compound, system, functional, remark, result
bare Pt(111) slab, "tricarbonyl(trimethylenemethane)ruthenium adsorbed on a full inhibitor layer of trimethoxy(propyl)silane (bound by Si(nPr)(OMe)3 → SiC6H15O3* + ½ H2; 1.8 per nm²), less one molecule per cell,, 1.67 nm² supercell", transition-state theory on rev-vdW-DF2//r2SCAN+rVV10, not checked against measurements; with estimated vibrations, Arrhenius activation energy of molecular desorption (250 °C) 3.14 eV; log10 of the rate constant of molecular desorption in s⁻¹ (150 °C) -18.5; log10 of the rate constant of molecular desorption in s⁻¹ (250 °C) -11.4; log10 of the rate constant of molecular desorption in s⁻¹ (350 °C) -6.5
Na_i in amorphous Nb2O5, midgap Fermi level, HSE06 on r2SCAN geometries, not checked against measurements; a learned potential made the glass, most stable charge state 1 e
the reaction cyclo[C(CH2CH3)CH2CH2CH2CH2]* → cyclo[C(CH2CH3)CH2CH2CH2CH]* + H* on Ru/Si-terminated CsCl-type RuSi(110), -, harmonic transition-state theory on rev-vdW-DF2, this method missed its lab check on barriers, "log10 of the forward rate constant in s⁻¹ (200 °C) 12.3; log10 of the forward rate constant in s⁻¹ (300 °C) 12.7; log10 of the forward rate constant in s⁻¹ (400 °C) 12.9; log10 of the backward rate constant in s⁻¹ (300 °C, per site at unit coverages) 10.6"
wurtzite GaN, "pair made of As replacing N and P replacing N, charge +2, C1 symmetry, local vibrational mode: the highest of 2, in a phonon gap", HSE06 at r2SCAN's lattice, "its lab check passed, but had no case like this", harmonic wavenumber 464 cm-1